DFT results

We ran r²SCAN on V_Ta-mediated Cu_Ta diffusion in bcc Ta (path: the lowest for long-range travel) (remark: the same calculation in PBEsol missed its lab check) and found that its volume of migration, defined as +∂Em/∂p is 2.3 Å³, its ∂Em/∂ε_biax in the (110) plane, tensile strain positive is -28 meV/% and its change in migration barrier per unit tensile strain, uniaxial stress along [100] is -7 meV/%.

When interstitial C (Cᵢ) diffusion in Si-I (path: the lowest for long-range travel, charge 0) is calculated with PBEsol (remark: the same calculation in r2SCAN missed its lab check), the volume of migration, defined as +∂Em/∂p is -5.2 Å³, the dE_m/dε for in-plane biaxial strain, (001) plane (ε > 0 in tension, min. over orientations) is -83 meV/%, the rate of change of the diffusion barrier with equibiaxial tensile strain in the (001) plane, highest value over orientations is 96 meV/%, the minimum strain derivative of the migration barrier over orientations, uniaxial stress along [110] (tensile strain positive) is -43 meV/% and the maximum strain derivative of the migration barrier over orientations, uniaxial stress along [110] (tensile strain positive) is 89 meV/%.

We ran RPBE on V_Ti-mediated Ge_Ti diffusion in C54 TiSi₂ [Fddd] (path: the lowest for long-range travel along one line) (remark: a rival form or path lies close; not checked against measurements) and found that its volume of migration, defined as +∂Em/∂p is 13.4 Å³, its ∂Em/∂ε_biax in the (001) plane, tensile strain positive is -169 meV/% and its change in migration barrier per unit tensile strain, uniaxial stress along [100] is -46 meV/%.

When V_In-mediated Si_In diffusion in bixbyite In₂O₃ (path: the lowest for long-range travel, charge -2) is calculated with HSE06 (remark: a rival form or path lies close; not checked against measurements), the volume of migration, defined as +∂Em/∂p is -10.8 Å³, the dE_m/dε for in-plane biaxial strain, (001) plane (ε > 0 in tension, min. over orientations) is -2 meV/%, the rate of change of the diffusion barrier with equibiaxial tensile strain in the (001) plane, highest value over orientations is 250 meV/%, the minimum strain derivative of the migration barrier over orientations, uniaxial stress along [110] (tensile strain positive) is -12 meV/% and the maximum strain derivative of the migration barrier over orientations, uniaxial stress along [110] (tensile strain positive) is 102 meV/%.

When interstitial S (Sᵢ) diffusion in monoclinic HfO₂ (path: the lowest for long-range travel within one plane, charge +2) is calculated with PBEsol (remark: a rival form or path lies close; not checked against measurements), the volume of migration, defined as +∂Em/∂p is 11.5 Å³, the ∂Em/∂ε_biax in the (001) plane, tensile strain positive is 69 meV/% and the change in migration barrier per unit tensile strain, uniaxial stress along [100] is -55 meV/%.

When interstitial F (Fᵢ) diffusion in sapphire (Al₂O₃) (path: the lowest for long-range travel within one plane, charge +1) is calculated with DD-r2SCAN (remark: a rival form or path lies close; not checked against measurements), the volume of migration, defined as +∂Em/∂p is -1.4 Å³, the ∂Em/∂ε_biax in the (001) plane, tensile strain positive is 57 meV/%, the minimum strain derivative of the migration barrier over orientations, uniaxial stress along [100] (tensile strain positive) is -39 meV/% and the maximum strain derivative of the migration barrier over orientations, uniaxial stress along [100] (tensile strain positive) is 70 meV/%.

When interstitial B (Bᵢ) diffusion in β-Si₃N₄ [P6₃/m] (path: the lowest for long-range travel along one line, charge -1) is calculated with r²SCAN (remark: a rival form or path lies close; not checked against measurements), the volume of migration, defined as +∂Em/∂p is 4.6 Å³, the ∂Em/∂ε_biax in the (001) plane, tensile strain positive is -483 meV/%, the minimum strain derivative of the migration barrier over orientations, uniaxial stress along [100] (tensile strain positive) is -241 meV/% and the maximum strain derivative of the migration barrier over orientations, uniaxial stress along [100] (tensile strain positive) is -55 meV/%.

We ran RPBE on interstitial C (Cᵢ) diffusion in θ-TaN [P6̄m2] (path: the lowest for long-range travel) (remark: a rival form or path lies close; a doubtful electronic state; not checked against measurements) and found that its volume of migration, defined as +∂Em/∂p is -1.0 Å³, its ∂Em/∂ε_biax in the (001) plane, tensile strain positive is -147 meV/%, its minimum strain derivative of the migration barrier over orientations, uniaxial stress along [100] (tensile strain positive) is -120 meV/% and its maximum strain derivative of the migration barrier over orientations, uniaxial stress along [100] (tensile strain positive) is -18 meV/%.

When interstitial P (Pᵢ) diffusion in zinc-blende GaAs [F4̄3m] (path: the lowest for long-range travel, charge -1) is calculated with r²SCAN (remark: this method missed its lab check), the volume of migration, defined as +∂Em/∂p is 1.2 Å³, the dE_m/dε for in-plane biaxial strain, (001) plane (ε > 0 in tension, min. over orientations) is -34 meV/%, the rate of change of the diffusion barrier with equibiaxial tensile strain in the (001) plane, highest value over orientations is 50 meV/%, the minimum strain derivative of the migration barrier over orientations, uniaxial stress along [110] (tensile strain positive) is -39 meV/% and the maximum strain derivative of the migration barrier over orientations, uniaxial stress along [110] (tensile strain positive) is 88 meV/%.

When interstitial As (Asᵢ) diffusion in 3C-SiC [F4̄3m] (path: the lowest for long-range travel, charge +1) is calculated with HSE06 (remark: a change of spin could lower the barrier; a rival form or path lies close; not checked against measurements), the volume of migration, defined as +∂Em/∂p is -6.2 Å³, the dE_m/dε for in-plane biaxial strain, (001) plane (ε > 0 in tension, min. over orientations) is 65 meV/%, the rate of change of the diffusion barrier with equibiaxial tensile strain in the (001) plane, highest value over orientations is 170 meV/%, the minimum strain derivative of the migration barrier over orientations, uniaxial stress along [110] (tensile strain positive) is -54 meV/% and the maximum strain derivative of the migration barrier over orientations, uniaxial stress along [110] (tensile strain positive) is 175 meV/%.

We ran r²SCAN on interstitial Ru (Ruᵢ) diffusion in monoclinic ZrO₂ [P2₁/c] (path: the lowest for long-range travel within one plane, charge +1) (remark: a rival form or path lies close; not checked against measurements) and found that its volume of migration, defined as +∂Em/∂p is -0.2 Å³.

We ran PBEsol on interstitial F (Fᵢ) diffusion in HfZrO₄ [Pc] (an ordered alloy, path: the lowest for long-range travel along one line, charge -1) (remark: a rival form or path lies close; not checked against measurements) and found that its volume of migration, defined as +∂Em/∂p is 0.1 Å³, its ∂Em/∂ε_biax in the (001) plane, tensile strain positive is 64 meV/% and its change in migration barrier per unit tensile strain, uniaxial stress along [100] is 5 meV/%.

When interstitial Mg (Mgᵢ) diffusion in wurtzite GaN (path: the lowest for long-range travel, charge +2) is calculated with PBEsol (remark: a rival form or path lies close; not checked against measurements), the volume of migration, defined as +∂Em/∂p is 5.2 Å³, the ∂Em/∂ε_biax in the (001) plane, tensile strain positive is -167 meV/% and the change in migration barrier per unit tensile strain, uniaxial stress along [100] is -56 meV/%.

When Au migration by the vacancy mechanism in Au [Fm-3m] (path: a nearest-neighbour hop) is calculated with r²SCAN (remark: the same calculation in PBEsol missed its lab check), the volume of migration, defined as +∂Em/∂p is 2.8 Å³, the dE_m/dε for in-plane biaxial strain, (111) plane (ε > 0 in tension, min. over orientations) is -22 meV/%, the rate of change of the diffusion barrier with equibiaxial tensile strain in the (111) plane, highest value over orientations is -7 meV/%, the minimum strain derivative of the migration barrier over orientations, uniaxial stress along [100] (tensile strain positive) is -44 meV/% and the maximum strain derivative of the migration barrier over orientations, uniaxial stress along [100] (tensile strain positive) is 19 meV/%.

When V_Ni-mediated Mn_Ni diffusion in MnP-type NiSi [Pnma] (path: the lowest for long-range travel) is calculated with PBEsol (remark: a rival form or path lies close; not checked against measurements), the volume of migration, defined as +∂Em/∂p is 3.4 Å³, the ∂Em/∂ε_biax in the (001) plane, tensile strain positive is -11 meV/% and the change in migration barrier per unit tensile strain, uniaxial stress along [100] is 41 meV/%.

When V_La-mediated Ga_La diffusion in A-type La₂O₃ (path: the lowest for long-range travel within one plane, charge -3) is calculated with PBEsol (remark: a rival form or path lies close; not checked against measurements), the volume of migration, defined as +∂Em/∂p is 6.5 Å³, the ∂Em/∂ε_biax in the (001) plane, tensile strain positive is 68 meV/%, the minimum strain derivative of the migration barrier over orientations, uniaxial stress along [100] (tensile strain positive) is -7 meV/% and the maximum strain derivative of the migration barrier over orientations, uniaxial stress along [100] (tensile strain positive) is 33 meV/%.

We ran RPBE on interstitial H (Hᵢ) diffusion in fcc Al (path: the lowest for long-range travel) (remark: a rival form or path lies close; the same calculation in PBEsol missed its lab check) and found that its volume of migration, defined as +∂Em/∂p is 0.3 Å³, its dE_m/dε for in-plane biaxial strain, (111) plane (ε > 0 in tension, min. over orientations) is -12 meV/%, its rate of change of the diffusion barrier with equibiaxial tensile strain in the (111) plane, highest value over orientations is 2 meV/% and its change in migration barrier per unit tensile strain, uniaxial stress along [100] is 0 meV/%.

We ran r²SCAN on Au migration by the interstitial mechanism in zinc-blende SiGe [F-43m] (an ordered alloy, path: the lowest for long-range travel, charge -1) (remark: a rival form or path lies close; not checked against measurements) and found that its volume of migration, defined as +∂Em/∂p is 0.6 Å³, its ∂Em/∂ε_biax in the (001) plane, tensile strain positive is -4 meV/%, its minimum strain derivative of the migration barrier over orientations, uniaxial stress along [110] (tensile strain positive) is -59 meV/% and its maximum strain derivative of the migration barrier over orientations, uniaxial stress along [110] (tensile strain positive) is 56 meV/%.

We ran r²SCAN on Mg migration by the vacancy mechanism in wurtzite AlN [P63mc] (path: the lowest for long-range travel within one plane, on Al's site, paired with a vacancy of Al, charge -4) (remark: the pair may not be bound; a rival form or path lies close; not checked against measurements) and found that its volume of migration, defined as +∂Em/∂p is -2.1 Å³, its ∂Em/∂ε_biax in the (001) plane, tensile strain positive is 85 meV/%, its minimum strain derivative of the migration barrier over orientations, uniaxial stress along [100] (tensile strain positive) is -40 meV/% and its maximum strain derivative of the migration barrier over orientations, uniaxial stress along [100] (tensile strain positive) is 131 meV/%.

When H migration by the interstitial mechanism in rock-salt TiN [Fm-3m] (path: the lowest for long-range travel) is calculated with RPBE (remark: a rival form or path lies close; not checked against measurements), the volume of migration, defined as +∂Em/∂p is 0.2 Å³, the ∂Em/∂ε_biax in the (001) plane, tensile strain positive is -4 meV/% and the change in migration barrier per unit tensile strain, uniaxial stress along [100] is -2 meV/%.

We ran RPBE on interstitial N (Nᵢ) diffusion in body-centered cubic Mo (path: the lowest for long-range travel) (remark: the same calculation in PBEsol missed its lab check) and found that its volume of migration, defined as +∂Em/∂p is 1.6 Å³, its dE_m/dε for in-plane biaxial strain, (110) plane (ε > 0 in tension, min. over orientations) is -49 meV/%, its rate of change of the diffusion barrier with equibiaxial tensile strain in the (110) plane, highest value over orientations is 12 meV/%, its minimum strain derivative of the migration barrier over orientations, uniaxial stress along [100] (tensile strain positive) is -40 meV/% and its maximum strain derivative of the migration barrier over orientations, uniaxial stress along [100] (tensile strain positive) is 41 meV/%.

We ran RPBE on Mg migration by the vacancy mechanism in hcp Co [P63/mmc] (path: the lowest for long-range travel, on Co's site, paired with a vacancy of Co) (remark: a rival form or path lies close; this method missed its lab check) and found that its volume of migration, defined as +∂Em/∂p is 1.7 Å³, its ∂Em/∂ε_biax in the (001) plane, tensile strain positive is -11 meV/%, its minimum strain derivative of the migration barrier over orientations, uniaxial stress along [100] (tensile strain positive) is -40 meV/% and its maximum strain derivative of the migration barrier over orientations, uniaxial stress along [100] (tensile strain positive) is 52 meV/%.

We ran RPBE on V_Ru-mediated Ge_Ru diffusion in hexagonal close-packed Ru (path: the lowest for long-range travel) (remark: a rival form or path lies close; the same calculation in PBEsol missed its lab check) and found that its volume of migration, defined as +∂Em/∂p is 2.3 Å³, its ∂Em/∂ε_biax in the (001) plane, tensile strain positive is -80 meV/%, its minimum strain derivative of the migration barrier over orientations, uniaxial stress along [100] (tensile strain positive) is -67 meV/% and its maximum strain derivative of the migration barrier over orientations, uniaxial stress along [100] (tensile strain positive) is 45 meV/%.

When V_O-mediated N_O diffusion in alpha-quartz SiO₂ [P3₂21] (path: the lowest for long-range travel along one line, charge -1) is calculated with PBEsol (remark: a rival form or path lies close; not checked against measurements), the volume of migration, defined as +∂Em/∂p is -11.6 Å³, the ∂Em/∂ε_biax in the (001) plane, tensile strain positive is 96 meV/%, the minimum strain derivative of the migration barrier over orientations, uniaxial stress along [100] (tensile strain positive) is -7 meV/% and the maximum strain derivative of the migration barrier over orientations, uniaxial stress along [100] (tensile strain positive) is 132 meV/%.

We ran r²SCAN on He migration by the interstitial mechanism in fcc Ir [Fm-3m] (path: the lowest for long-range travel) (remark: the same calculation in PBEsol missed its lab check) and found that its volume of migration, defined as +∂Em/∂p is 0.7 Å³, its dE_m/dε for in-plane biaxial strain, (111) plane (ε > 0 in tension, min. over orientations) is -139 meV/%, its rate of change of the diffusion barrier with equibiaxial tensile strain in the (111) plane, highest value over orientations is 93 meV/%, its minimum strain derivative of the migration barrier over orientations, uniaxial stress along [100] (tensile strain positive) is -17 meV/% and its maximum strain derivative of the migration barrier over orientations, uniaxial stress along [100] (tensile strain positive) is 14 meV/%.

We ran PBEsol on Al migration by the vacancy mechanism in cubic Y2O3 [Ia-3] (path: the lowest for long-range travel, on Y's site, paired with a vacancy of Y, charge -3) (remark: a rival form or path lies close; not checked against measurements) and found that its volume of migration, defined as +∂Em/∂p is 7.8 Å³, its dE_m/dε for in-plane biaxial strain, (001) plane (ε > 0 in tension, min. over orientations) is -163 meV/%, its rate of change of the diffusion barrier with equibiaxial tensile strain in the (001) plane, highest value over orientations is 60 meV/%, its minimum strain derivative of the migration barrier over orientations, uniaxial stress along [110] (tensile strain positive) is -90 meV/% and its maximum strain derivative of the migration barrier over orientations, uniaxial stress along [110] (tensile strain positive) is 124 meV/%.

When Mg migration by the vacancy mechanism in Pt [Fm-3m] (path: the lowest for long-range travel, on Pt's site, paired with a vacancy of Pt) is calculated with PBEsol (remark: a rival form or path lies close; this method missed its lab check), the volume of migration, defined as +∂Em/∂p is 3.1 Å³, the dE_m/dε for in-plane biaxial strain, (111) plane (ε > 0 in tension, min. over orientations) is -74 meV/%, the rate of change of the diffusion barrier with equibiaxial tensile strain in the (111) plane, highest value over orientations is -14 meV/%, the minimum strain derivative of the migration barrier over orientations, uniaxial stress along [100] (tensile strain positive) is -109 meV/% and the maximum strain derivative of the migration barrier over orientations, uniaxial stress along [100] (tensile strain positive) is 50 meV/%.

We ran r²SCAN on interstitial Pd (Pdᵢ) diffusion in beta-Ga₂O₃ [C2/m] (path: the lowest for long-range travel along one line, charge +2) (remark: a rival form or path lies close; not checked against measurements) and found that its volume of migration, defined as +∂Em/∂p is 2.9 Å³, its ∂Em/∂ε_biax in the (001) plane, tensile strain positive is -118 meV/% and its change in migration barrier per unit tensile strain, uniaxial stress along [100] is -60 meV/%.

We ran r²SCAN on Mg migration by the interstitial mechanism in C [Fd-3m] (path: the lowest for long-range travel, charge +2) (remark: this method missed its lab check) and found that its volume of migration, defined as +∂Em/∂p is 1.4 Å³, its ∂Em/∂ε_biax in the (001) plane, tensile strain positive is -68 meV/%, its minimum strain derivative of the migration barrier over orientations, uniaxial stress along [110] (tensile strain positive) is -176 meV/% and its maximum strain derivative of the migration barrier over orientations, uniaxial stress along [110] (tensile strain positive) is 108 meV/%.

We ran r²SCAN on Si migration by the vacancy mechanism in Cu [Fm-3m] (path: the lowest for long-range travel, on Cu's site, paired with a vacancy of Cu) (remark: a rival form or path lies close; the same calculation in PBEsol missed its lab check) and found that its volume of migration, defined as +∂Em/∂p is 2.0 Å³, its dE_m/dε for in-plane biaxial strain, (111) plane (ε > 0 in tension, min. over orientations) is -40 meV/%, its rate of change of the diffusion barrier with equibiaxial tensile strain in the (111) plane, highest value over orientations is -14 meV/%, its minimum strain derivative of the migration barrier over orientations, uniaxial stress along [100] (tensile strain positive) is -54 meV/% and its maximum strain derivative of the migration barrier over orientations, uniaxial stress along [100] (tensile strain positive) is 22 meV/%.

When interstitial Ga (Gaᵢ) diffusion in MgO [Fm3̄m] (path: the lowest for long-range travel, charge +1) is calculated with HSE06 (remark: a rival form or path lies close; not checked against measurements), the volume of migration, defined as +∂Em/∂p is 3.0 Å³, the dE_m/dε for in-plane biaxial strain, (001) plane (ε > 0 in tension, min. over orientations) is -217 meV/%, the rate of change of the diffusion barrier with equibiaxial tensile strain in the (001) plane, highest value over orientations is 44 meV/%, the minimum strain derivative of the migration barrier over orientations, uniaxial stress along [110] (tensile strain positive) is -158 meV/% and the maximum strain derivative of the migration barrier over orientations, uniaxial stress along [110] (tensile strain positive) is 21 meV/%.

When interstitial B (Bᵢ) diffusion in rhombohedral LaAlO₃ [R3̄c] (path: the lowest for long-range travel within one plane, charge +3) is calculated with r²SCAN (remark: rough, as the host's stress is far from linear; a rival form or path lies close; depends on the cell's size; not checked against measurements), the volume of migration, defined as +∂Em/∂p is 3.9 Å³, the ∂Em/∂ε_biax in the (001) plane, tensile strain positive is 125 meV/%, the minimum strain derivative of the migration barrier over orientations, uniaxial stress along [100] (tensile strain positive) is -67 meV/% and the maximum strain derivative of the migration barrier over orientations, uniaxial stress along [100] (tensile strain positive) is 179 meV/%.